Relaxed structures from a DFT study of interstitial O near the interface of orthorhombic Hf0.5Zr0.5O2(100) on amorphous SiO2

They can include metastable forms and reference structures, such as a clean host or a free molecule. Learned potentials proposed many of the starting structures, and made any amorphous part.

A periodic cell (Hf50O349Si74Zr50, charge +2), relaxed in HSE06:
523
Lattice="11.3553 11.343 0 -11.2586 11.343 0 0 0 25.8547" pbc="T T T"
O 2.768 6.01 0.042
O -1.593 19.354 0.035
O -0.352 5.378 0.066
O -1.438 7.805 0.065
O -0.158 10.354 0.137
O -0.04 21.563 0.064
O -6.278 7.654 0.244
O -3.934 8.844 0.216
O 6.827 12.395 0.196
O -4.539 12.456 0.188
O 2.944 17.374 0.163
O 4.686 7.769 0.285
O 7.13 8.811 0.266
O -1.969 13.275 0.306
O 9.393 13.276 0.289
O 0.392 18.153 0.298
O -8.842 10.903 0.361
O 2.417 10.984 0.437
O 4.929 15.466 0.432
O -6.368 15.589 0.403
Zr -2.153 15.496 0.95
Hf 1.127 16.338 0.929
Zr -2.172 4.124 1.042
Hf -7.715 9.276 1.027
Zr -8.841 13.093 0.959
Zr 2.474 13.23 0.969
Hf 1.326 4.918 1.213
Zr 0.036 19.923 1.241
Zr 4.606 5.941 1.286
Zr 0.052 8.662 1.261
Zr -4.463 10.727 1.273
Zr 6.86 10.686 1.293
Hf -5.363 14.197 1.346
Zr 4.704 17.193 1.289
Hf -3.091 7.384 1.42
Hf 3.614 9.555 1.374
Hf 10.527 11.934 1.417
Hf 5.972 14.129 1.376
Hf -3.052 18.766 1.399
Hf -0.805 12.007 1.461
O 8.798 10.744 1.716
O -0.354 3.652 1.804
O -2.518 10.787 1.774
O 4.303 12.946 1.813
O -7.013 13.033 1.798
O -0.353 15.089 1.846
O -4.693 6.189 1.871
O 1.923 8.524 1.906
O -4.726 17.621 1.859
O 1.929 19.837 1.879
O 0.916 1.075 2.449
O -5.962 10.124 2.408
O -3.605 14.718 2.425
O 7.785 14.703 2.433
O 2.066 14.796 2.443
O 2.005 3.364 2.501
O -2.394 5.631 2.548
O 3.036 5.577 2.516
O 5.342 10.133 2.478
O 0.992 12.466 2.493
O -7.138 7.947 2.646
O -1.43 7.977 2.553
O -2.406 16.991 2.584
O -1.375 19.288 2.58
O 0.633 6.308 2.745
O -0.27 10.26 2.709
O -4.783 12.408 2.736
O 3.295 16.957 2.675
O -0.238 21.579 2.705
O 4.16 7.926 2.767
O 6.549 12.4 2.759
O -3.822 8.669 2.93
O 0.756 17.545 2.918
O 7.481 8.742 2.96
O -8.276 10.814 3.021
O 5.369 15.374 3.022
O -6.005 15.487 2.984
O -1.521 1.622 3.097
O 3.046 10.756 3.056
O -1.468 13.025 3.126
Zr -6.643 11.884 3.624
Zr 0.31 14.236 3.628
Zr 2.483 18.693 3.613
Zr 0.214 2.813 3.651
Zr -4.264 5.135 3.679
Zr 2.419 7.381 3.683
Zr -2.048 9.722 3.727
Zr 4.71 11.929 3.695
Zr -4.204 16.496 3.657
Zr 9.276 9.708 3.751
Hf 3.443 4.078 4.02
Hf -1.016 6.354 4.01
Hf -5.656 8.622 3.965
Hf 5.687 8.61 4.035
Hf -10.032 10.881 3.983
Hf 1.243 10.946 4.021
Hf -3.318 13.189 4.023
Hf 8.019 13.17 4.044
Hf 3.482 15.454 4.035
Hf -0.954 17.668 4.024
O -0.935 4.294 4.482
O -5.467 6.558 4.464
O 5.855 6.569 4.5
O 1.275 8.846 4.495
O -3.206 11.131 4.519
O 8.111 11.129 4.546
O -7.715 13.377 4.48
O 3.563 13.366 4.477
O -0.909 15.622 4.52
O 1.321 20.156 4.504
O 0.525 1.278 5.019
O 2.788 5.821 5.046
O -6.23 10.372 5.026
O 0.554 12.672 5.05
O -3.966 14.94 5.046
O -1.717 8.12 5.05
O 5.071 10.371 5.061
O 7.365 14.921 5.062
O 2.807 17.19 5.123
O -1.682 19.458 5.066
O 1.683 3.56 5.234
O -2.812 5.854 5.196
O 1.743 14.923 5.235
O -2.777 17.192 5.224
O -7.342 8.105 5.256
O 3.95 8.097 5.308
O -0.571 10.411 5.27
O -5.057 12.664 5.337
O 6.234 12.659 5.335
O -0.531 21.73 5.284
O 0.266 6.574 5.62
O -4.316 8.852 5.641
O 6.99 8.854 5.688
O -8.809 11.116 5.705
O 2.486 11.131 5.716
O 9.266 13.406 5.738
O -6.567 15.629 5.706
O 4.752 15.638 5.71
O 0.241 17.901 5.71
O -2.097 13.398 5.758
Zr -2.198 4.111 6.307
Zr 4.59 6.358 6.307
Zr 0.077 8.667 6.285
Zr -4.447 10.917 6.291
Zr 6.861 10.916 6.325
Zr -8.938 13.16 6.295
Zr 2.353 13.178 6.314
Zr -2.149 15.449 6.309
Zr 4.618 17.718 6.297
Zr 0.135 19.989 6.285
Hf 1.364 5.149 6.644
Hf -3.191 7.456 6.596
Hf -7.649 9.704 6.618
Hf 3.649 9.713 6.642
Hf -0.902 12.012 6.63
Hf 10.421 11.986 6.626
Hf -3.121 18.786 6.616
Hf -5.398 14.247 6.671
Hf 5.901 14.253 6.684
Hf 1.411 16.507 6.668
O -4.876 6.264 7.098
O 1.918 8.609 7.13
O -4.825 17.616 7.12
O 1.978 19.942 7.138
O -0.36 4.028 7.152
O -2.626 10.862 7.17
O 8.682 10.874 7.191
O -7.12 13.123 7.197
O 4.185 13.122 7.198
O -0.312 15.352 7.17
O 0.831 1.159 7.576
O -1.405 7.974 7.62
O -5.891 10.259 7.647
O 0.877 12.501 7.604
O -1.353 19.322 7.649
O 3.13 5.698 7.651
O 5.413 10.261 7.671
O -3.632 14.808 7.714
O 7.681 14.804 7.708
O 3.197 17.032 7.691
O -2.534 5.716 7.827
O -0.277 10.246 7.828
O -2.479 17.06 7.848
O -0.222 21.584 7.833
O 1.987 3.425 7.931
O -7.032 8.006 7.861
O 4.266 8.011 7.883
O 2.035 14.766 7.945
O -4.734 12.533 7.975
O 6.573 12.53 7.979
O 0.749 6.309 8.297
O -3.783 8.592 8.305
O 7.529 8.602 8.326
O 0.81 17.643 8.338
O -1.527 1.791 8.41
O -8.228 10.852 8.364
O 3.071 10.861 8.375
O -1.482 13.133 8.415
O -6.016 15.347 8.405
O 5.294 15.332 8.418
Zr 0.187 2.903 8.95
Zr -4.365 5.246 8.918
Zr 2.499 7.454 8.881
Zr -2.086 9.761 8.892
Zr 9.233 9.756 8.901
Zr -4.31 16.585 8.927
Zr 2.557 18.798 8.894
Zr -6.502 12.003 8.967
Zr 4.798 12.01 8.983
Zr 0.231 14.251 8.965
Hf -1.093 6.437 9.175
Hf -10.072 10.829 9.153
Hf 1.221 10.848 9.158
Hf -1.039 17.785 9.198
Hf -5.599 8.726 9.293
Hf 5.709 8.727 9.303
Hf 3.43 4.043 9.358
Hf -3.32 13.29 9.357
Hf 7.991 13.292 9.359
Hf 3.474 15.402 9.371
O 1.218 8.795 9.644
O -5.601 6.634 9.675
O 5.716 6.637 9.683
O 1.26 20.124 9.657
O -0.987 4.378 9.812
O -0.929 15.723 9.835
O -3.002 11.299 9.957
O 8.32 11.305 9.983
O -7.704 13.333 9.999
O 3.59 13.336 10.007
O 0.674 1.239 10.07
O 0.684 12.585 10.111
O 2.738 5.844 10.231
O -1.696 8.176 10.216
O -6.127 10.492 10.238
O -1.651 19.523 10.237
O 5.16 10.492 10.254
O 2.781 17.194 10.258
O -2.888 5.995 10.391
O -0.588 10.4 10.364
O -3.945 15.069 10.403
O 7.357 15.072 10.396
O -2.835 17.334 10.403
O -0.531 21.745 10.369
O -7.407 8.227 10.541
O 3.898 8.219 10.541
O 1.617 3.56 10.621
O -5.052 12.818 10.626
O 6.249 12.818 10.627
O 1.664 14.907 10.64
O -4.266 8.985 10.921
O 7.028 8.987 10.942
O 0.021 6.576 10.988
O -6.583 15.673 11.035
O 4.718 15.682 11.048
O 0.062 17.919 11.022
O -2.144 2.236 11.136
O -9.043 10.856 11.113
O 2.266 10.869 11.118
O -2.087 13.575 11.134
Zr 4.458 6.424 11.442
Zr 0.133 8.685 11.442
Zr -2.268 4.302 11.49
Zr -9.078 12.9 11.512
Zr 2.222 12.913 11.532
Zr -2.212 15.638 11.502
Zr 4.498 17.78 11.454
Zr 0.178 20.034 11.462
Zr -4.563 10.983 11.685
Zr 6.727 10.987 11.696
Hf -1.26 11.776 11.675
Hf 10.007 11.763 11.67
Hf 1.229 5.281 11.843
Hf -3.069 7.584 11.831
Hf -3.026 18.922 11.841
Hf 1.274 16.626 11.875
O -4.925 6.426 12.141
O 6.383 6.402 12.148
Hf -5.355 14.405 12.108
Hf 5.945 14.412 12.118
O 1.824 8.253 12.267
Hf -7.964 9.538 12.35
Hf 3.354 9.52 12.31
O 1.87 19.611 12.291
O -0.442 4.008 12.49
O -0.398 15.344 12.541
O 0.27 1.492 12.55
O -2.847 11.149 12.584
O 8.435 11.151 12.608
O 0.323 12.846 12.611
O 3.008 5.817 12.816
O 3.05 17.188 12.837
O -1.409 8.204 12.871
O -0.337 10.345 12.942
O -1.371 19.546 12.885
O -2.531 5.829 12.982
O -7.799 12.301 12.96
O 3.502 12.346 12.979
O -2.484 17.168 12.985
O -0.319 21.694 12.951
O -6.124 10.401 13.085
O 5.163 10.414 13.085
O -5.184 12.626 13.127
O 6.111 12.634 13.134
O -6.692 7.776 13.179
O 4.616 7.76 13.168
O -3.809 15.175 13.214
O 7.492 15.187 13.212
O 1.875 3.263 13.27
O 1.933 14.634 13.3
Si 0.26 2.866 13.378
Si 0.323 14.221 13.442
O -4.013 8.327 13.512
O 7.284 8.308 13.524
O -6.753 14.748 13.545
Si -5.197 7.282 13.561
Si 6.104 7.259 13.565
O 4.569 14.781 13.569
O 0.804 5.853 13.758
Si -6.466 11.855 13.783
Si 4.827 11.865 13.793
O 0.851 17.209 13.788
Si -0.959 9.288 14.02
Si -0.942 20.64 14.033
Si -3.502 5.185 14.138
Si -3.449 16.515 14.139
O -8.609 9.876 14.206
O 2.714 9.86 14.168
Si 2.281 6.116 14.31
Si 2.326 17.489 14.336
Si 3.15 3.493 14.378
Si 3.214 14.87 14.403
O -4.821 6.062 14.597
O -4.773 17.383 14.604
O -0.362 2.617 14.793
O 0.323 8.718 14.8
O 0.343 20.084 14.819
O -0.233 13.985 14.889
O -2.079 9.6 15.139
O 9.177 9.598 15.138
O 2.886 4.875 15.158
O 2.548 7.433 15.174
Si 1.89 8.917 15.169
O 2.953 16.255 15.179
O 2.569 18.806 15.211
Si 1.905 20.29 15.209
O -6.5 12.004 15.406
O 4.802 12.014 15.415
O -2.639 4.989 15.48
O -8.402 13.673 15.463
O 2.931 13.72 15.506
O -2.565 16.32 15.467
O -10.961 11.581 15.94
O 0.421 11.617 16.029
Si -0.291 1.72 16.134
Si -0.21 13.08 16.23
O -1.781 7.339 16.439
Si -7.168 13.155 16.366
Si 4.166 13.172 16.389
O -1.749 18.686 16.418
O -6.217 14.475 16.518
Si -2.065 8.928 16.631
O -1.76 12.877 16.635
O 9.531 12.895 16.595
O 5.149 14.466 16.561
Si -2.082 20.263 16.629
Si -1.897 5.755 16.714
O 1.813 9.518 16.685
Si -1.852 17.104 16.706
O 1.794 20.899 16.726
O -0.497 4.993 16.995
O -0.465 16.341 17.052
O 0.555 2.603 17.183
Si 0.587 10.453 17.168
Si 0.535 21.827 17.151
O 0.568 13.957 17.34
O -3.784 14.386 17.309
O -3.486 9.133 17.429
O 7.752 9.09 17.439
O -0.817 9.642 17.4
O 7.574 14.387 17.404
O -0.854 21 17.404
Si -5.24 14.91 17.729
Si 6.107 14.893 17.791
O -7.592 12.726 17.875
O 3.733 12.73 17.893
Si -2.585 13.494 17.876
Si 8.794 13.486 17.898
Si -0.165 3.778 18.023
O -2.651 5.547 18.111
Si -0.202 15.145 18.129
O -5.186 16.491 18.098
O -2.648 16.924 18.078
O 6.162 16.472 18.168
O 0.947 11.224 18.545
O -10.574 11.373 18.489
O -1.483 3.073 18.683
O -3.212 12.292 18.74
O 8.23 12.251 18.75
O -1.558 14.442 18.702
Si -4.19 8.89 18.897
Si 7.039 8.87 18.912
Si -3.946 5.784 19.01
O -5.725 14.102 19.04
Si -3.948 17.123 18.968
O 5.611 14.062 19.083
O 0.826 4.277 19.169
O -5.799 9.043 19.192
O 5.426 9.004 19.224
O 7.273 7.337 19.327
O -3.964 7.354 19.296
Si -7.012 13.18 19.339
Si 4.3 13.167 19.366
O 0.673 15.653 19.359
O 1.306 6.858 19.644
O 1.334 18.206 19.682
O -3.463 9.92 19.908
O 7.749 9.922 19.909
Si 0.338 10.899 20.005
O -1.206 11.254 20.033
Si 8.508 11.335 20.04
Si -2.785 11.376 19.994
O 0.714 20.705 19.981
Si 0.358 22.258 19.982
O -6.551 11.869 20.136
O 0.521 9.32 20.185
O 10.061 11.085 20.241
O 4.735 11.851 20.171
Si 1.196 5.365 20.264
O -3.806 16.302 20.342
O -3.82 5.034 20.43
O -8.171 8.643 20.409
O -7.958 13.987 20.397
O 3.35 13.985 20.411
Si 1.193 16.755 20.382
O 3.051 8.673 20.487
Si 1.637 19.543 20.541
Si 1.522 8.155 20.596
Si -6.575 8.765 20.609
Si 4.66 8.748 20.654
O 2.619 5.058 20.947
O 2.656 16.407 20.935
O -10.254 11.748 21.135
O 1.032 11.747 21.175
O 5.121 15.723 21.214
O -3.218 12.125 21.334
O 8.02 12.157 21.317
O -6.174 15.678 21.3
O -6.046 7.432 21.365
O 5.147 7.394 21.404
Si 3.618 15.239 21.434
Si 3.567 3.867 21.454
O 0.091 5.378 21.466
O -6.246 9.922 21.699
O 5.046 9.901 21.727
Si -6.57 11.491 21.713
Si 4.72 11.471 21.747
Si -4.627 15.9 21.661
Si 6.635 15.933 21.689
O 0.227 16.875 21.682
O 1.004 7.737 22.084
O 1.111 19.301 22.062
O -3.992 14.541 22.225
O 7.241 14.556 22.249
O 3.299 11.727 22.42
O -7.991 11.759 22.381
Si -3.996 12.952 22.438
O -5.497 12.37 22.541
Si 7.271 12.966 22.453
Si -9.568 11.95 22.565
Si 1.73 11.989 22.591
O 5.787 12.348 22.588
Si 0.384 6.379 22.701
O -4.769 5.734 22.843
O -4.583 17.107 22.752
Si 0.508 17.995 22.823
Si 5.507 6.874 22.888
Si -5.788 6.994 22.898
O 3.329 3.578 23.039
O 3.435 15.006 23.036
O 1.353 2.061 23.205
O 1.45 13.478 23.164
O 1.56 5.777 23.642
O 4.224 6.163 23.592
O -0.985 6.522 23.57
O -10.063 10.854 23.67
O 1.189 10.958 23.732
O 4.192 18.005 23.669
O -0.843 18.155 23.693
O 5.987 8.111 23.837
O -5.068 8.187 23.755
O -3.177 12.732 23.823
O 8.136 12.759 23.814
O 1.685 17.599 23.847
O 2.865 8.135 24.144
Si 2.558 14.203 24.136
Si 2.471 2.789 24.166
Si 2.833 6.467 24.346
Si 2.916 18.288 24.649
O -7.955 13.034 24.99
O 3.351 13.103 24.999
Si -1.33 6.396 25.13
O 2.797 19.819 25.15
Si -5.343 8.668 25.25
O 2.158 8.745 25.177
Si 5.712 8.692 25.301
Si -10.159 11.047 25.252
Si 1.106 11.152 25.314
Si -3.344 13.279 25.301
Si 7.998 13.259 25.313
Si -1.078 17.822 25.273
O 0.976 8.015 25.355
O 1.919 14.957 25.484
O -0.589 16.173 25.534
O 1.867 3.519 25.564
O -6.013 10.092 25.641
O -3.833 14.784 25.645
O -2.757 5.794 25.69
O 5.125 10.152 25.717
O 7.5 14.746 25.705
O 0.587 1.168 25.768
O 0.633 12.63 25.826
O -2.624 17.266 25.828
